Simulation summary

1. AsPS₃ [P2₁/c, monoclinic], neutral S-site vacancy (V_S) (site 3 of 3), 40-atom supercell: B3LYP theoretical width of the largest electronic gap close to E_F 2.730 eV, theoretical energy of the lowest unoccupied state relative to the highest occupied state 2.730 eV
2. Ge₃Sn₃N₈ [C2, monoclinic], neutral N-site vacancy (V_N) (site 2 of 4), 28-atom supercell: DFT (PBEsol) theoretical width of the largest electronic gap close to E_F 0.605 eV, theoretical energy of the lowest unoccupied state relative to the highest occupied state 0.000 eV
3. SnGeO₄ [Pmn2₁, orthorhombic], neutral O-site vacancy (V_O) (next to 3 Sn), 24-atom supercell: AM05 theoretical width of the largest electronic gap close to E_F 0.570 eV, theoretical energy of the lowest unoccupied state relative to the highest occupied state 0.570 eV
4. Li₂Mn₃NbO₈ [C2/m, monoclinic]: PW91+U (remark: doubtful) theoretical width of the largest electronic gap close to E_F 0.672 eV
5. SnGeSi14 [P-42m], Ga substituting for Si (site 5 of 5), 1 in 28: PBE0 theoretical width of the largest electronic gap close to E_F 0.471 eV, theoretical energy of the lowest unoccupied state relative to the highest occupied state 0.000 eV
6. monoclinic Ga₂O₃, Hg at the Ga position (Hg_Ga) (4-fold site), 8.33% Hg-doped: DFT (PBEsol) theoretical width of the largest electronic gap close to E_F 1.500 eV, theoretical energy of the lowest unoccupied state relative to the highest occupied state 0.085 eV [observed: undoped Ga2O3 (β, C2/m): band gap 4.8 eV (298 K)]
7. InGaAl4N6 [P3m1], neutral Al vacancy (site 3 of 4), 36-atom cell: DFT (PBE) (remark: doubtful: the moment doesn't fit the electron count, so bands are partly filled on this k-mesh) theoretical width of the largest electronic gap close to E_F 0.816 eV, theoretical energy of the lowest unoccupied state relative to the highest occupied state 0.000 eV
8. InGa₄AlAs₆ [P3m1, trigonal]: LAK theoretical width of the largest electronic gap close to E_F 0.797 eV, theoretical energy of the lowest unoccupied state relative to the highest occupied state 0.797 eV
9. HfGeTi₂O₈ [P3, trigonal], N at the O position (N_O) (next to 1 Hf and 1 Ti), 4.17% N-doped: HSE06 hybrid DFT (remark: doubtful) theoretical width of the largest electronic gap close to E_F 2.277 eV
10. W₂S₃Se [P3m1, trigonal], I at the S position (I_S) (site 3 of 3), 1 out of 12: rVV10 theoretical width of the largest electronic gap close to E_F 0.414 eV, theoretical energy of the lowest unoccupied state relative to the highest occupied state 0.000 eV
11. MgZnSe2 [P63mc]: HSE06 hybrid DFT theoretical width of the largest electronic gap close to E_F 2.784 eV, theoretical energy of the lowest unoccupied state relative to the highest occupied state 2.784 eV
12. GeSiN2O [Cc], neutral N interstitial, 30-atom cell: HSE06@PBE (remark: doubtful) theoretical width of the largest electronic gap close to E_F 3.449 eV
13. P, substitutional Sb atom (Sb_P) in a sheet, 3.12% Sb-doped: HSE06@PBE theoretical width of the largest electronic gap close to E_F 2.539 eV, theoretical energy of the lowest unoccupied state relative to the highest occupied state 2.539 eV
14. Ge₃Si₃N₈ [R3, rhombohedral], neutral Ge-site vacancy (V_Ge), 28-atom supercell: HSE06 hybrid DFT theoretical width of the largest electronic gap close to E_F 2.162 eV, theoretical energy of the lowest unoccupied state relative to the highest occupied state 1.391 eV, M_tot per cell 4 Bohr magnetons, maximum site-projected spin moment 0.578 Bohr magnetons
15. nitratine (NaNO3) [R-3c], F substituting for O, 16.7% F: DFT-LDA theoretical width of the largest electronic gap close to E_F 2.319 eV, theoretical energy of the lowest unoccupied state relative to the highest occupied state 0.646 eV
16. B-Nb2O5 [C2/c]: HSE06@PBE theoretical width of the largest electronic gap close to E_F 4.442 eV, theoretical energy of the lowest unoccupied state relative to the highest occupied state 4.442 eV [observed: Nb2O5 (phase not stated): band gap 3.4 eV (n-type)]